First-principles data

1. IrAl in Pm-3m, Pt on Ir's site: r2SCAN Bader charge on Pt -2.12 e, local magnetic moment on Pt 0 μB, relaxation volume 2.2 Å3, d_min(Pt-Al) 2.60 angstrom, d_min(Pt-Ir) 3.00 angstrom
2. amorphous SiO2 with 4.1 OH/nm², band of the bend of OH bonded to Si (mixed with the antisymmetric Si-O stretch of OH bonded to Si; the 3rd highest in wavenumber of 3 such; one mode per cell) at the reacting site before the step O-H* + (O)2Hf(NEtMe)2* → (O)3Hf(NEtMe)* + HNEtMe (earlier: Hf(NEtMe)4 binds at O-H and loses NEtMe as HNEtMe, then the grafted group loses NEtMe as HNEtMe to another O-H), 1.5 nm² surface cell: PBEsol (remark: not checked against measurements; one small patch, and a learned potential made the glass) IIR per cell (E ⊥ surface) 5.0 km/mol
3. gas-phase reaction Ga(Me-amd) + H2O → Ga(OH) + HMe-amd, Me-amd: N,N'-dimethylacetamidinato: PBE0-D3(BJ) (remark: not checked against measurements) reaction entropy ΔSr (298 K, 1 bar) 13 J/(mol K)
4. OH/H-terminated Ge(100)-(2×1) (one of each per dimer, all OH on the same side of the dimer row), C atom (in C2H6Ga; bonded to 3 H and Ga; one of 2 alike) of the adsorbed product of the step O-H* + GaMe3 → O-GaMe2* + CH4, surface coverage 0.78 nm⁻²: PBEsol ΔSCF on r2SCAN+rVV10 geometries (remark: not checked against measurements; the product may have lower forms) C 1s core-level shift relative to C bonded to 3 H and Ga in gas-phase GaMe3 -1.27 eV
5. V-doped 2H-MoSe2 (P63/mmc) with 4.17% of Mo sites substituted (6.7×10²⁰ cm⁻³), layered bulk crystal, periodically repeated neutral dopants, lattice parameters fixed at the undoped r2SCAN+rVV10 values: r2SCAN on r2SCAN+rVV10 geometries (remark: not checked against measurements) difference in Fermi level depth in the valence band (with SOC minus without, undoped host, rigid bands, equal hole count) 0.000 eV
6. polar Pca2_1 Hf0.5Zr0.5O2(001) slab between the (110) faces of two molybdenum electrodes shorted together, 8 cation planes thick, ordered alloy, bcc Mo strained to fit the film, abrupt single-domain model, polarization counted from cubic fluorite, with La in place of all the outermost cations and 1/2 O removed for each outermost cation at its top interface, at the bottom electrode: LDA on r2SCAN+rVV10 geometries (remark: the same calculation in r2SCAN+rVV10 missed its lab check; includes any change in the interface's bonding) electron barrier with polarization pointing away from the electrode minus that with it pointing toward the electrode 0.10 eV
7. hexagonal lanthana in P-3m1, No. 164, substitutional carbon impurity at the oxygen site, charge 0, spin 1, on the O site with 6 La at a mean 2.73 Å, about C2h symmetry, nucleus: C with 6 La at 2.79 to 2.80 Å and 6 O at 3.13 to 3.20 Å, part of the defect and with the most spin: PBEsol on HSE06 geometries isotropic HFCC for ¹³C 25.3 MHz, dipolar ¹³C hyperfine coupling constant T (A∥ = a_iso + 2T) -28.4 MHz, N↑ − N↓ in the atom's Voronoi cell 1.530 electrons
8. amorphous 2:1:2 indium-gallium-zinc oxide, O atom (bonded to 2 In and 1 Ga; 2.74 Å from the defect) at an O vacancy holding two H (charge 0; as two H on metals; the missing O was bonded to 3 In and 1 Zn; nearest metals In at 2.0 Å, Zn at 2.1 Å, In at 2.2 Å, In at 2.3 Å and Zn at 3.6 Å): r2SCAN (remark: not checked against measurements; a learned potential made the glass; with the core hole its sign may differ) initial-state O 1s core-level binding energy shift relative to the O average in the defect-free film 0.06 eV, initial-state O 1s core-level binding energy shift relative to the same atom in the defect-free structure -0.22 eV
9. amorphous Ga-Zn oxide (Ga:Zn = 1:5), Ga atom (bonded to 4 O; 3.77 Å from the defect) at an O vacancy holding two H (charge 0; as two H on metals; the missing O was bonded to 1 Ga and 3 Zn; nearest metals Ga at 1.6 Å, Zn at 2.1 Å, Zn at 2.2 Å, Zn at 3.0 Å and Zn at 3.5 Å): r2SCAN (remark: not checked against measurements; a learned potential made the glass; includes a lasting rearrangement of the glass; with the core hole its sign may differ) initial-state Ga 1s core-level binding energy shift relative to the Ga average in the defect-free film -0.13 eV, initial-state Ga 1s core-level binding energy shift relative to the same atom in the defect-free structure -0.05 eV
10. reaction Cu(P(CH3)3)(Cp)* + H* → Cu(P(CH3)3)* + CpH* on Al-terminated θ-CuAl2(001) precovered with 16.4 H per nm², supercell area of 1.83 nm²: harmonic transition-state theory on r2SCAN+rVV10//rev-vdW-DF2 (remark: the same calculation in rev-vdW-DF2 missed its lab check on clean surfaces' barriers; the surface itself rearranges; the layer rearranges into a higher form than its reference, and a lower one may exist; the barrier may be too high, as the path starts above the reactants' lowest state; may include a further rebuilding of the surface; DFT didn't follow the whole path; may be too fast, as any rise to the separated fragments isn't counted) log10 k_fwd (s⁻¹ per site, unit coverages) at 200 °C 2.9, log10 k_fwd (s⁻¹ per site, unit coverages) at 300 °C 4.9, log10 k_fwd (s⁻¹ per site, unit coverages) at 400 °C 6.3
11. SiH3N(CH3)2 adsorbed on Co/Si-terminated CoSi2(110): optB88-vdW//rev-vdW-DF2 (remark: the same calculation in rev-vdW-DF2 missed its lab check on binding energies; an adsorbed state has a lower form, perhaps behind a barrier) harmonic free energy of adsorption at 10 Pa and 200 °C 0.43 eV, harmonic free energy of adsorption at 10 Pa and 300 °C 0.70 eV, harmonic free energy of adsorption at 10 Pa and 400 °C 0.98 eV
12. ordered In0.5Al0.5P in P-4m2, No. 115, nitrogen interstitial: HSE06 N–P nearest-neighbour bond length for charge +1 1.58 angstrom, N–P nearest-neighbour bond length for charge 0 1.66 angstrom, N–P nearest-neighbour bond length for charge -1 1.71 angstrom
13. amorphous 1:1:4 indium-gallium-zinc oxide, In atom (bonded to 5 O; 2.99 Å from the defect) at an O vacancy (charge 0; the missing O was bonded to 1 In and 2 Zn; nearest metals Zn at 1.6 Å, Zn at 1.7 Å, In at 1.8 Å, Zn at 2.8 Å and In at 3.0 Å): r2SCAN (remark: such values missed their lab check, which had only other elements; a learned potential made the glass) ¹¹⁵In quadrupolar coupling constant C_Q 197 MHz, asymmetry ηQ of the quadrupole coupling tensor 0.31
14. Ni2Al3 in P-3m1, No. 164, substitutional indium impurity at the aluminum site, lowest-energy inequivalent site, rich limits bounded by the elemental phases or spontaneous vacancy formation, competing compounds not considered: optB86b-vdW on r2SCAN geometries (remark: not checked against measurements) In impurity formation energy in the Ni-rich limit, referenced to bulk In 0.00 eV, In impurity formation energy in the Al-rich limit, referenced to bulk In 1.03 eV
15. GaN(0001) with three F for every four top Ga atoms, ligand transfer F* + Hacac → acac* + HF, which hands acac to a top Ga atom (originally bonded to 3 N and 3 F), 1.40 nm² supercell: RPBE//r2SCAN+rVV10 (remark: not checked against measurements; other bonds change too; the polar slab has an unscreened field) ΔE_rxn from the most strongly bound state found to the separated products 0.94 eV
16. Mo3Al in Pm-3n, No. 223, Na impurity, chemical-potential range limited by precipitation of the pure elements or by vacancies forming spontaneously, without other compounds as competing phases: r2SCAN (remark: this method missed its lab check; this route is in doubt) equilibrium Ea for Mo-vacancy-assisted diffusion from the ground-state site, Mo-rich 6.12 eV, Al-rich equilibrium activation enthalpy of diffusion via V_Mo, with its most stable site as the zero of energy 5.54 eV